DFT results

Within DFT-r2SCAN, FeNiSi₂ (space group P2₁, #4) (NSP calculation) is found to have a heat of formation of -0.39 eV atom⁻¹.